rSCAN gives monoclinic Mg2CdIn2SiO8 in Cm, No. 8 (remark: doubtful) a hole eff. mass (directional harmonic avg.) of 2.369 mₑ.
GGA-PBEsol predicts that rhombohedral In4Al3P3As4 in R3m, No. 160 (biaxial ε_∥ = -1%, (0001) plane) has a hole eff. mass (directional harmonic avg.) of 0.147 mₑ, a strain-induced change in total energy of 2.238 meV per atom and a mean in-plane stress σ_∥ (positive = tensile) of -1.452 GPa.
r²SCAN predicts that cubic K2SnBr6 (biaxial ε_∥ = -0.8%, (001) plane) has a mean atomic volume of 33 Å³ per atom.
PBEsol+D3(BJ) gives InAlPSb in Pmm2 a lowest ω_opt(Γ) (< 0 if imaginary) of 58.93 cm-1.
r²SCAN predicts that tetragonal MnO2 in P42nm, No. 102 (pressure: 12 GPa) has an a of 4.320 Å, a c-axis lattice parameter of 2.827 Å, a ρ_calc of 5.473 g/cm3, a mean nearest-neighbor separation of 1.840 Å, a minimum first-shell coordination distance d_min of Mn of 1.840 Å and a largest Mn–ligand distance in the first coordination shell of 1.863 Å. As measured, MnO2 (pyrolusite, P42/mnm) at ambient pressure has a density of 5.026 g/cm³ (given as specific gravity).
LDA predicts that tetragonal Cu4GaTaO8 in I-4m2, No. 119 has a theoretical energy gap of 0.0 eV.
GGA-PBE predicts that In3GaP4 in Cm (-0.5% biaxial strain in the (100) plane) has a CBM effective mass of 0.06 mₑ.
GGA-PBEsol gives rhombohedral Ta5Al2C3 in R-3m, No. 166 a formation energy per atom of -0.6 eV/atom.
GGA-PBE predicts that Hg2CuTi-type Ti2CoSi (biaxial ε_∥ = -1%, (001) plane) has a ρ_calc of 5.613 g/cm3, a mean nearest-neighbor separation of 2.599 Å, a minimum first-shell coordination distance d_min of Co of 2.599 Å, a largest Co–ligand distance in the first coordination shell of 2.599 Å and a relative change in the (001) interplanar spacing of 1.080 %.
r²SCAN predicts that La2Ti2O7 in Cmc21 (+3% biaxial strain in the (001) plane, other dimensions held) has a CBM effective mass of 1.89 mₑ.
GGA-PBE gives monoclinic PtCrO2 in C2/m, No. 12 a mean atomic volume of 11 Å³ per atom.
PBE+U predicts that tetragonal Ba5Fe2SbO10 in I4/mmm, No. 139 has a formation energy per atom of -2.4 eV/atom.